cubic ordered Mg0.5Hg0.5In2Se4 (F-43m, cubic), temperature: 300, doping: 20
functional: r2SCAN
ratio of the best axis's peak power factor with electrons at 300 K to the worst axis's at that doping: 1.0
complexity factor with 10²⁰ holes per cm³ at 300 K: 4.0
ratio of the best axis's peak power factor with holes at 300 K to the worst axis's at that doping: 1.0

orthorhombic ordered InAs0.25P0.75 (Pmn2_1, orthorhombic), (010) facet
functional: r2SCAN+rVV10
ionization potential: 5.24 eV

cubic Bi4Rh (Im-3m, cubic)
functional: r2SCAN
volume: 29.7 Å³/atom

rhombohedral CSi (R3m, rhombohedral)
functional: r2SCAN+rVV10
bulk modulus: 230 GPa
expt.: CSi (β, F-43m): bulk modulus 220 GPa

rhombohedral ordered MgHf0.25Ti0.75N2 (R-3m, rhombohedral)
functional: r2SCAN+rVV10
formation energy: -1.64 eV/atom

Na2Mg2Zr8Cd3N4 (P3m1)
functional: r2SCAN
volume: 19.4 Å³/atom

rhombohedral CuGa4Rh2 (R3m, rhombohedral), (01-15) facet
functional: r2SCAN
surface energy: 1.16 J/m2

ScSiS3 (R-3), (0001) surface
functional: r2SCAN+rVV10
ionization potential: 6.53 eV

monoclinic O8Rb3W2 (C2/c, monoclinic)
functional: r2SCAN
flatness of the equilibrium shape: 1.14
share of the equilibrium shape on its main form of face: 33 %
formation energy of a 5 nm particle: -2.143 eV per atom

cubic V26Zr (Im-3m, cubic), (310) facet
functional: r2SCAN
surface energy: 2.48 J/m2

tetragonal CF2O4S (P4_2cm, tetragonal), (111) facet
functional: r2SCAN+rVV10
surface energy: 0.12 J/m2

tetragonal ordered CoGa0.75Al0.25 (I4/mmm, tetragonal)
functional: r2SCAN
formation energy: -0.28 eV/atom

trigonal NaNi8Si2Sr5Zn2 (P-3m1, trigonal)
functional: r2SCAN+rVV10
density: 4.73 g/cm³
energy above competing phases: 20 meV/atom
cohesive energy: 3.78 eV/atom
states at Fermi level: 0.55 per eV per atom

orthorhombic GeO2 (Pbca, orthorhombic)
functional: r2SCAN+rVV10
density-of-states mass of the electrons: 0.27 mₑ
density-of-states mass of the holes: 8.29 mₑ
electrons' least distance to the next band, among the states near their edge: 2.47 eV
electron mass in the lightest direction: 0.26 mₑ
electron mass in the heaviest direction: 0.28 mₑ
distance from the electrons' edge to the other spin's: 0.00 eV

tetragonal AgBiGa4Ni3Rh2 (P4/nmm, tetragonal)
functional: r2SCAN
shear modulus: 36 GPa
Young's modulus: 99 GPa

monoclinic CaO4SiSr (P2_1/c, monoclinic)
functional: r2SCAN
density: 4.03 g/cm³
energy above competing phases: 11 meV/atom
cohesive energy: 6.13 eV/atom
expt.: CaO4SiSr (α'L, Pna21): density 3.946 g/cm³ (X-ray density)

monoclinic O48Pb16PdTi12Zr3 (Pm, monoclinic)
functional: HSEsol
computed band gap: 2.90 eV

orthorhombic N4Zr3
functional: r2SCAN
electronic permittivity by r2SCAN: 9.64

tetragonal AlO4RbTi (I-4, tetragonal)
functional: r2SCAN+rVV10
density: 2.93 g/cm³
cohesive energy: 6.05 eV/atom

orthorhombic La2O4Zn (Cmce, orthorhombic)
functional: r2SCAN
density: 6.87 g/cm³
energy above competing phases: 58 meV/atom
cohesive energy: 5.99 eV/atom

PbCl2-type Sb2Zr, (101) facet
functional: r2SCAN
surface energy: 0.83 J/m2

monoclinic O6Ra4Ti (C2/m, monoclinic)
functional: r2SCAN
bulk modulus: 73 GPa

hexagonal NbPo2 (P6_3/mmc, hexagonal)
functional: HSE06
computed band gap: 0.28 eV

CsNbTeO6 (P312), (0001) surface, another cut
functional: r2SCAN
remark: may be polar
surface energy: 0.79 J/m2